Simulation summary

Calculations on the Ta_Cu–Ta_Cu defect pair in copper (space group Fm-3m, cubic) (108-site supercell, 2.68 Å apart, on lattice sites 2.53 Å apart, sharing 4 host neighbours) with RPBE on rescaled r2SCAN geometries (remark: the same calculation in r2SCAN missed its lab check on indium's pairs in Cu and Ag; the interaction reaches far, so further shells and periodic images may matter) yield an E_bind (> 0 attractive, < 0 repulsive) of 0.301 eV.
Calculations on the Cu_Mo-O_i pair in molybdenum (space group Im-3m, cubic) (108-site supercell, 1.96 Å apart, sharing no host neighbours, O beside 5 Mo) with RPBE on rescaled r2SCAN geometries (remark: not checked against measurements; the interaction reaches far, so further shells and periodic images may matter) yield an E_bind (> 0 attractive, < 0 repulsive) of 0.873 eV.
With RPBE on rescaled r2SCAN geometries, we obtain for the W_Ru-H_i pair in ruthenium (space group P6_3/mmc, hexagonal) (96-site supercell, 3.32 Å apart, sharing 3 host neighbours, H beside 6 Ru) (remark: not checked against measurements) an E_bind (> 0 attractive, < 0 repulsive) of 0.020 eV.
Calculations on the Ti-H pair (Ti on Rh's site and interstitial H) in Rh (space group Fm-3m) (108-site supercell, 4.27 Å apart, sharing 1 host neighbour, H beside 6 Rh) with RPBE on rescaled r2SCAN geometries (remark: not checked against measurements) yield an E_bind (> 0 attractive, < 0 repulsive) of 0.017 eV.